Simulation summary

## isolated neutral Sr–Xe atom pair, lowest potential curve found, separated-atom asymptote set to zero
scalar-relativistic Hartree-Fock results
remark: not checked against measurements
interaction energy (0.8 Å apart): 634.9 eV
interaction energy (0.9 Å apart): 410.9 eV
interaction energy (1 Å apart): 279.9 eV
interaction energy (1.1 Å apart): 197.0 eV
interaction energy (1.2 Å apart): 141.1 eV
interaction energy (1.3 Å apart): 102.2 eV

## isolated neutral I–Au atom pair, lowest potential curve found, separated-atom asymptote set to zero
scalar-relativistic ωB97M-V results
remark: not checked against measurements
interaction energy (0.4 Å apart): 8906.8 eV
interaction energy (0.45 Å apart): 6226.8 eV
interaction energy (0.5 Å apart): 4511.1 eV
interaction energy (0.6 Å apart): 2531.9 eV
interaction energy (0.7 Å apart): 1467.7 eV
interaction energy (0.8 Å apart): 881.9 eV

## isolated neutral Be–Mn atom pair, lowest potential curve found, separated-atom asymptote set to zero
scalar-relativistic ωB97M-V results
remark: not checked against measurements
interaction energy (0.35 Å apart): 617.6 eV
interaction energy (0.4 Å apart): 438.9 eV
interaction energy (0.45 Å apart): 322.9 eV
interaction energy (0.5 Å apart): 243.3 eV
interaction energy (0.6 Å apart): 141.7 eV
interaction energy (0.7 Å apart): 82.37 eV

## isolated neutral C–Xe atom pair, lowest potential curve found, separated-atom asymptote set to zero
scalar-relativistic r2SCAN results
remark: not checked against measurements
interaction energy (0.15 Å apart): 10569.6 eV
interaction energy (0.2 Å apart): 6125.3 eV
interaction energy (0.25 Å apart): 3799.4 eV
interaction energy (0.3 Å apart): 2505.3 eV
interaction energy (0.35 Å apart): 1748.4 eV
interaction energy (0.4 Å apart): 1270.8 eV

## an isolated pair of neutral Te and Os atoms, lowest electronic state found, relative to the separate atoms
scalar-relativistic LDA results
remark: not checked against measurements; lacks spin-orbit coupling, which matters here
interaction energy (1.2 Å apart): 126.1 eV
interaction energy (1.3 Å apart): 81.07 eV
interaction energy (1.4 Å apart): 50.62 eV
interaction energy (1.5 Å apart): 30.48 eV
interaction energy (1.6 Å apart): 17.34 eV
interaction energy (1.8 Å apart): 3.361 eV

## isolated neutral Fe–Rb atom pair, lowest potential curve found, separated-atom asymptote set to zero
scalar-relativistic LDA results
remark: not checked against measurements
interaction energy (0.25 Å apart): 9872.7 eV
interaction energy (0.3 Å apart): 6536.5 eV
interaction energy (0.35 Å apart): 4353.2 eV
interaction energy (0.4 Å apart): 2985.4 eV
interaction energy (0.45 Å apart): 2130.8 eV
interaction energy (0.5 Å apart): 1563.2 eV

## isolated neutral Ne–Ga atom pair, lowest potential curve found, separated-atom asymptote set to zero
scalar-relativistic Hartree-Fock results
remark: not checked against measurements
interaction energy (1 Å apart): 49.63 eV
interaction energy (1.1 Å apart): 30.23 eV
interaction energy (1.2 Å apart): 18.79 eV
interaction energy (1.3 Å apart): 11.99 eV
interaction energy (1.4 Å apart): 7.888 eV
interaction energy (1.5 Å apart): 5.355 eV

## isolated neutral Zn–Se atom pair, lowest potential curve found, separated-atom asymptote set to zero
scalar-relativistic ωB97M-V results
remark: not checked against measurements
interaction energy (2 Å apart): -0.757 eV
interaction energy (2.2 Å apart): -0.979 eV